First-principles data

1. AsMoP (space group Cmc21), (010) slab, 22.9 Å thick layer: DFT (LDA) (remark: doubtful: it includes the strain energy of another functional's geometry) E_surf 1.37 J m⁻²
2. Ti4AuInC2 (space group P-6m2), (11-20) surface, 7.7 Å film: r²SCAN+SOC (remark: doubtful: it includes the strain energy of another functional's geometry) E_surf 2.18 J m⁻²
3. CaAg3Ga3 intermetallic (space group P21/m), (010) slab, 10.9 Å thick layer: HSE12s (remark: doubtful: it includes the strain energy of another functional's geometry) E_surf 0.73 J m⁻²
4. ZrTiGeSi3 (space group C2), (100) surface, 8.7 Å film: r²SCAN+rVV10 (remark: doubtful: it includes the strain energy of another functional's geometry) E_surf 1.74 J m⁻²
5. YTiF6 (yttrium titanium fluoride) (space group Fm-3m), (001) slab, 8.2 Å thick layer: SevenNet-0 (machine-learned potential) E_surf 0.55 J m⁻²
6. MgIn2 intermetallic (space group Cm), (010) slab, 10.0 Å thick layer: PET-OMAD-S (machine-learned potential) E_surf 0.55 J m⁻²
7. Cs2PdH4 (cesium palladium hydride) (space group P42/mnm), (100) slab, 6.1 Å thick layer: DFT (PBEsol) E_surf 0.16 J m⁻²
8. SrSn2Ge2 (space group P-3m1), (10-11) surface, 10.6 Å film: HSE12s+SOC (remark: doubtful: it includes the strain energy of another functional's geometry) E_surf 0.44 J m⁻²
9. Ag2AlTe3 (silver aluminum telluride) (space group Cc), (010) slab, 19.9 Å thick layer: hybrid DFT (HSE06) (remark: doubtful: it includes the strain energy of another functional's geometry) E_surf 0.34 J m⁻²
10. LiTl2TiCl6 (lithium thallium titanium chloride) (space group R-3), (10-10) slab, 4.0 Å thick layer: DFT (r2SCAN) E_surf 0.14 J m⁻²
11. SSe5Sn6 (space group C2/m), (010) slab, 12.6 Å thick layer: DFT (PBEsol) E_surf 0.33 J m⁻²
12. Ir4Rh3 (space group I4/mmm), (001) surface, 13.3 Å film: MACE-MPA-0 (machine-learned potential) E_surf 2.29 J m⁻²
13. Tb2Mo3Si4 (space group P21/c), (010) surface, 10.2 Å film: PET-OMat-S (machine-learned potential) E_surf 1.95 J m⁻²
14. LuBiO3 (space group Pnma), (100) surface, 12.2 Å film: GAM (remark: doubtful: it includes the strain energy of another functional's geometry) E_surf 0.79 J m⁻²
15. NaAlPo2 (space group I4/mcm), (101) surface, 10.7 Å film: DFT (r2SCAN) E_surf 0.36 J m⁻²
16. Ti2TaCo3 intermetallic (space group P4/mmm), (101) slab, 11.0 Å thick layer: SevenNet-l3i5 (machine-learned potential) E_surf 1.65 J m⁻²
17. Na3LaCl6 (space group R-3), (11-20) surface, 3.5 Å film: DFT (r2SCAN) E_surf 0.21 J m⁻²
18. Ag2CuZn3 (space group Cmmm), (010) surface, 19.0 Å film: hybrid DFT (HSE06) (remark: doubtful: it includes the strain energy of another functional's geometry) E_surf 1.06 J m⁻²
19. PbCdSnS3 (lead cadmium tin sulfide) (space group P3m1), (11-20) slab, 4.0 Å thick layer: MS0 (remark: doubtful: it includes the strain energy of another functional's geometry) E_surf 0.12 J m⁻²
20. MoIr5 intermetallic (space group C2/m), (010) slab, 7.7 Å thick layer: PET-OMAD-S (machine-learned potential) E_surf 3.19 J m⁻²
21. Zr4NbN4 (zirconium niobium nitride) (space group I4/m), (100) slab, 7.1 Å thick layer: HSEsol (remark: doubtful: it includes the strain energy of another functional's geometry) E_surf 2.38 J m⁻²
22. TaNbWRu intermetallic (space group F-43m), (110) slab, 4.5 Å thick layer: DFT (PBEsol) E_surf 2.87 J m⁻²
23. RhSn4 intermetallic (space group P4/nbm), (100) slab, 12.6 Å thick layer: PET-OMat-S (machine-learned potential) E_surf 0.74 J m⁻²
24. K2CdO2 (potassium cadmium oxide) (space group Pbcn), (010) slab, 6.1 Å thick layer: DFT (PBEsol) E_surf 0.64 J m⁻²
25. BCoLaN (space group P4/nmm), (100) slab, 16.6 Å thick layer: DFT (PBEsol) E_surf 1.98 J m⁻²
26. Ni3In intermetallic (space group P63/mmc), (0001) slab, 8.3 Å thick layer: optB88-vdW (remark: doubtful: it includes the strain energy of another functional's geometry) E_surf 1.72 J m⁻²
27. Pb4SnS3Se2 (space group Cm), (010) surface, 4.2 Å film: vdW-DF-cx (remark: doubtful: it includes the strain energy of another functional's geometry) E_surf 0.40 J m⁻²
28. TaMoN (tantalum molybdenum nitride) (space group P4/nmm), (110) slab, 6.5 Å thick layer: HSE12s (remark: doubtful: it includes the strain energy of another functional's geometry) E_surf 2.75 J m⁻²
29. WCoPt2 intermetallic (space group I4/mmm), (100) slab, 7.5 Å thick layer: EAM (force field) E_surf 2.32 J m⁻²
30. LaBiO3 (lanthanum bismuth oxide) (space group P21/c), (010) slab, 9.5 Å thick layer: MACE-MPA-0 (machine-learned potential) E_surf 0.24 J m⁻²
31. Mg2Si (space group P4/nmm), (100) surface, 10.3 Å film: mBEEF (remark: doubtful: it includes the strain energy of another functional's geometry) E_surf 0.81 J m⁻²
32. ordered Hg0.4Zn0.6S0.8Se0.2 (space group I-4m2), (100) slab, 3.9 Å thick layer: HISS+SOC (remark: doubtful: it includes the strain energy of another functional's geometry) E_surf 0.28 J m⁻²